clean (110) surface of RuAl, surface Ru atom (bonded to 6 Al and 4 Ru, and to S of the adsorbate; 0.1 Å above the adsorbate-free surface's top heavy atom; one of 2 alike) beside intact adsorbed BuSH, surface coverage 1.00 nm⁻² by r2SCAN ΔSCF on r2SCAN+rVV10 geometries (remark: its lab check passed, but had no case like this; at best metastable, as a reacted form is lower) => core-level Ru 3d5/2 binding-energy shift (relative to the substrate's own line) 0.23 eV, initial-state part of the Ru 3d5/2 shift (relative to the substrate's own line) 0.30 eV, final-state (screening) part of the Ru 3d5/2 shift (relative to the substrate's own line) -0.07 eV